[r²SCAN] beta-Si3N4 (P63/m), Rh on Si's site, net spin 1 μB at charge -2 and 0 μB at charge -3, in a metastable form at charge -2 (remark: one charge is never the lowest (negative U); the spin is unsure; a lower electronic state was found; such energies were too low in their lab check): vertical electron photoionization energy of the defect in charge state -3 = 2.85 eV, vertical emission energy for recombination of a valence band hole with the defect in charge state -3 = 2.14 eV